DFT results

Crystal, Symmetry, Case, Functional, Remark, net magnetization [μB/atom]
AlFe3H, Pm-3m, "collinear AFM, moments changing sign from one (111) plane to the next", GGA-PBEsol, -, 0.00
Sn3VS8, -, "two-dimensional crystal, under an in-plane biaxial strain of +3%", rSCAN, "doubtful: the cells may be in different spin or electronic states, so their differences needn't come from the stated change", 0.09
MnPtCo6, P4/mmm, -, GGA-PBEsol, not the ground state; doubtful, 1.46
EuCO3, R3m, -, HSE, -, 1.40
wolframite-type ferrous tungstate, -, "collinear AFM, moments changing sign from one (001) plane to the next", GGA-PBEsol, -, 0.00
Ni3FeB4, Pm, under +1.8% shear between [010] and [001], GGA-PBE, -, 0.11
YCrO3, R-3c, -1.5% biaxial strain in the (0001) plane, LDA, -, 0.00
Co2BaAs2, I4/mmm, "ε_biax = +4.5% in the (001) plane, all other strains zero", GGA-PBEsol, -, 0.21